Computed values

PBEsol run on Ag1 Ba1 Cu1 Ge1 S3 Se1 in P1, lattice parameters set to SrCuAgGeS3Se values (remark: without LO-TO splitting) finished: highest Γ-point phonon frequency = 396 cm⁻¹
r2SCAN+D3(BJ) run on O2 Pd1 in P6_3mc (remark: without LO-TO splitting) finished: highest Γ-point phonon frequency = 612 cm⁻¹
PBEsol run on ZrTaMo2Ge2 in P4mm (remark: without LO-TO splitting) finished: highest Γ-point phonon frequency = 270 cm⁻¹
PBEsol run on As1 Ca2 Hg1 N1 in P4/mmm, lattice parameters set to Ca2HgNSb values (remark: without LO-TO splitting) finished: highest Γ-point phonon frequency = 402 cm⁻¹
PET-OMAD-S+D3(BJ) (machine-learned potential) run on Mg2SSe in R-3m (remark: without LO-TO splitting) finished: highest Γ-point phonon frequency = 350 cm⁻¹
r²SCAN run on Ag1 In1 Se3 Zn1 in Cm (remark: without LO-TO splitting) finished: highest Γ-point phonon frequency = 229 cm⁻¹
PET-OMat-S (machine-learned potential) run on Ag2 Ni1 W1 in P4/mmm (remark: without LO-TO splitting) finished: highest Γ-point phonon frequency = 238 cm⁻¹
PBEsol run on Cu2 Mg1 O6 W1 in R3 (remark: without LO-TO splitting) finished: highest Γ-point phonon frequency = 803 cm⁻¹
PBEsol run on Al1 Hf4 O2 Zn1 in P-6m2 (remark: doubtful: it relaxed to a cell whose proportions differ from the given one's by over 8%; without LO-TO splitting) finished: highest Γ-point phonon frequency = 443 cm⁻¹
r²SCAN run on ordered Sc0.5Ga0.5N in P2/m, (100)-plane biaxial strain: -2.4% (remark: without LO-TO splitting) finished: highest Γ-point phonon frequency = 734 cm⁻¹
rVV10 run on Se4 Sn3 Te2 in P3m1, under 2 GPa (remark: doubtful: it relaxed to a cell whose proportions differ from the given one's by over 8%; without LO-TO splitting) finished: highest Γ-point phonon frequency = 184 cm⁻¹
PBEsol run on B4NAs2Sb in I-42m, at 0.5 GPa (remark: without LO-TO splitting) finished: highest Γ-point phonon frequency = 845 cm⁻¹
PET-OMAD-S (machine-learned potential) run on KLi2Cu3P2 in R-3m (remark: without LO-TO splitting) finished: highest Γ-point phonon frequency = 404 cm⁻¹
PBEsol run on N4 Sn3 in Pnma, lattice parameters set to Zr3N4 values (remark: without LO-TO splitting) finished: highest Γ-point phonon frequency = 737 cm⁻¹
SevenNet-l3i5+D3(BJ) (machine-learned potential) run on GaAsSiSe in P3m1 (remark: without LO-TO splitting) finished: highest Γ-point phonon frequency = 381 cm⁻¹
r²SCAN run on In5Ga2P5As2 in R3m, -0.75% biaxial strain in the (0001) plane (remark: without LO-TO splitting) finished: highest Γ-point phonon frequency = 369 cm⁻¹